First-principles data

When a metal with a share of the trapped electrons at an O vacancy (charge 0) in a-InGaZnO4 obtained at a quenching rate of 3 K ps⁻¹ is calculated with LAK ΔSCF on r2SCAN geometries (remark: not checked against measurements; a learned potential made the glass; some sites may ionize in a larger cell; some sites include a lasting rearrangement of the glass), the ΔE_B(In 3d) relative to the In average in the defect-free film (mean of 18 sites where the atom is In) is -0.35 eV, the ΔE_B(In 3d) relative to the In average in the defect-free film (minimum of 18 In sites) is -0.82 eV, the XPS binding-energy shift of In 3d from the indium average in the defect-free film (highest value among 18 sites where the probed atom is In) is 0.06 eV, the 1σ spread of the In 3d core-level binding-energy shift over 18 sites where that atom is In is 0.30 eV, the In 3d ⟨ΔE_b⟩ over the 8 sites with bonds to 4 O (zero at the mean In binding energy of the film without defects) is -0.30 eV and the In 3d ⟨ΔE_b⟩ over the 8 sites with bonds to 5 O (zero at the mean In binding energy of the film without defects) is -0.45 eV.